crystal	system	method	remark	¹¹⁵In NQCC (C_Q) [MHz]	quadrupolar asymmetry
underdense amorphous InGaZnO4 of density 4.75 g/cm³	In atom (with a share of the trapped electrons; neighbours O at 2.13, 2.20, 2.25 and 2.26 Å; nearest metal Zn at 2.61 Å; 2.6 Å from the defect) at interstitial H (charge -1; as a hydroxyl; nearest metals Zn at 2.3 Å, Ga at 2.3 Å, In at 2.6 Å, In at 2.8 Å and In at 2.8 Å)	r2SCAN	such values missed their lab check, which had only other elements; a learned potential made the glass; it may ionize in a larger cell; metals trap two of the electrons, and in HSE06 such forms are almost never as stable as charge +1; includes a lasting rearrangement of the glass	-242	0.60